Calculated properties

P42/nmc tetragonal polymorph of Hf0.5Zr0.5O2 with 3.12% of the anion sites substituted by N and 3.12% by F, cell and ions relaxed to zero stress, single Hf16Zr16O60N2F2 SQS cell / r2SCAN (remark: the same calculation in r2SCAN+rVV10 missed its lab check; the tetragonal cell is distorted, and is tetragonal only on average) / relative energy with respect to the ferroelectric Pca2_1 phase: 52.3 meV per formula unit
Pt(MeCp)Me3 adsorbed on a free monolayer of WS2, adsorbed as the whole molecule, 0.72 per square nanometre / r2SCAN+rVV10 / energy cost of deforming the surface to its adsorbed geometry: 0.00 eV / molecular deformation energy on adsorption: 0.01 eV / interaction energy of the strained adsorbate and surface in the distortion/interaction analysis: -0.56 eV / nonlocal dispersion contribution to the adsorption energy: -0.47 eV
a free-standing (001) film of 6 cation layers cut from polar orthorhombic (Pca21) Hf0.5Zr0.5O2, polar axis c, Hf and Zr in alternate planes, with 1 × (O replaced by 2 F) on each face per 26 Å² cell, faces named by its polarization as cut / LDA on r2SCAN+rVV10 geometries (remark: not checked against measurements; the film left that phase as it relaxed, and what it became depends on the search) / excess energy normalised to surface area, averaged over both sides, taking the crystal and free HF and H2O at 0 K as zero: -0.065 J/m2 / energy measured from bulk monoclinic (P21/c) and reservoirs of free HF and H2O at 0 K: 26.0 meV per cation / vacuum level difference between the polar faces (positive minus negative): 0.00 eV
GeF3-NH2 + H3O⁺ acid hydrolysis reaction (aq, Ge–N cleavage, cluster model of oxidized Ge nitride surface), associative attack at 1 molar etchant, with 3 more water molecules included explicitly / ωB97M-V/SMD//B3LYP-D4 (remark: this method missed its lab check) / gas-phase electronic contribution to the activation free energy at 25 °C: 154.3 kJ mol⁻¹ / continuum solvation contribution to the Gibbs energy of activation at 25 °C: -46.0 kJ mol⁻¹ / zero-point energy contribution to the Gibbs free energy of activation at 25 °C: -5.9 kJ mol⁻¹ / thermal contribution to the activation enthalpy (excluding zero-point energy) at 25 °C: -0.5 kJ mol⁻¹ / entropy term (-TΔS) of the free energy barrier at 25 °C: -0.8 kJ mol⁻¹
gaseous TeH(SiMe3), name: hydrido(trimethylsilyl)tellurium / G0W0@ωB97X-D3(BJ)//ωB97X-D3(BJ) (remark: not checked against measurements) / binding energy of occupied level 8 counted down from the HOMO, degenerate levels counted once: 15.7 eV / binding energy of occupied level 9 counted down from the HOMO, degenerate levels counted once: 19.3 eV / binding energy of occupied level 10 counted down from the HOMO, degenerate levels counted once: 22.3 eV / binding energy of occupied level 11 counted down from the HOMO, degenerate levels counted once: 23.2 eV
clean TiC(100), ordered monolayer of the phosphonic acid C6H7O3P (R-PO(OH)2 → RPO3H* + ½ H2, R = phenyl), grafting density 4.29 molecules/nm², 2 per simulation cell / optB88-vdW on rev-vdW-DF2 geometries (remark: not checked against measurements; noisy by about 0.05 eV) / Φ_bare: 4.70 eV
intermediate in the aqueous cleavage of the Si-N bond of Si(NH2)3-NH2 (a cluster model of silicon nitride) by water, no further explicit waters, etchant at 1 mol/L, associative path; at this point: adduct / B3LYP-D4/C-PCM / internuclear distance of the scissile Si–N bond to the leaving group: 2.127 Å / interatomic distance between Si and O in the new bond: 1.745 Å / angle subtended at the central atom by the added group and the leaving group: 178 °
atomic nitrogen on bare m-WO3(001), coverage 0.92 per nm², reacted: NO (with O from the surface, on W) / RPBE-D3//r2SCAN+rVV10 (remark: not checked against measurements; other products may be lower) / E_ads for reactive adsorption from the gas phase (negative if exothermic): -2.08 eV